gaseous AsH(NEtMe)2, name: bis(ethylmethylamino)arsine by ωB97M-V//ωB97X-D3(BJ) (remark: not checked against measurements; the ion is at best metastable) -> adiabatic electron affinity (EA_a) -0.55 eV, anion vertical detachment energy 1.06 eV
gas-phase transition state of Sn(CH$_{3}$)$_{4}$ + SiH$_{3}$N(CH$_{3}$)$_{2}$ -> Sn(N(CH$_{3}$)$_{2}$)(CH$_{3}$)$_{3}$ + SiH$_{3}$CH$_{3}$ (ligand exchange), reaction path with 2S+1 = 1 by ωB97X-D3(BJ) -> incipient Si–C bond distance 2.35 angstrom, Mayer bond order of the incipient Si···C bond 0.49
reaction Ru(cymene)(chd)(g) + 21/2 CH3OH(g) → Ru(s) + 21/2 CO(g) + 16 CH4(g), chd: 1,3-cyclohexadiene, cymene: p-cymene by CCSD(T) with measured sublimation enthalpies -> change in enthalpy on reaction, ΔH, at 298 K -3.93 eV
combined attack of H$_{3}$PO$_{4}$ and H$_{3}$O⁺ on SiF$_{3}$-OH with Si–O bond breaking in aqueous medium, associative mechanism, 3 additional explicit waters, preformed etchant complex at 1 mol/L by ωB97M-V/SMD//B3LYP-D4 (remark: this method missed its lab check) -> electronic energy of the post-reaction complex with respect to the separated reactants -26.4 kJ mol⁻¹